monoclinic Sr₂NpHfO₆ in C2/m by r2SCAN → separation of the two highest valence bands in the VBM spin channel 0.00 eV
orthorhombic Cs₂LiAgSe₂ in Ibam by r2SCAN+rVV10 → main component V_zz of the EFG tensor at Cs 0.91 ×10²¹ V/m², EFG asymmetry parameter η at the Cs site 0.81, unsigned quadrupole coupling constant (QCC) of Cs 0.075 MHz, highest NQR transition frequency for Cs 0.015 MHz, main component V_zz of the EFG tensor at Li 0.057 ×10²¹ V/m², EFG asymmetry parameter η at the Li site 0.49
hexagonal CaNb₆Sn₆ in P6/mmm by r2SCAN → NN Nb–Nb separation 2.89 Å, nearest-neighbour Nb–Sn distance 2.94 Å, nearest-neighbour Ca–Sn distance 2.99 Å
tetragonal HfZrRu in I4mm by r2SCAN → unsigned quadrupole coupling constant (QCC) of Zr 11.0 MHz, highest NQR transition frequency for Zr 3.29 MHz, main component V_zz of the EFG tensor at Ru -0.17 ×10²¹ V/m², EFG asymmetry parameter η at the Ru site 0.00, unsigned quadrupole coupling constant (QCC) of Ru 1.85 MHz, highest NQR transition frequency for Ru 0.556 MHz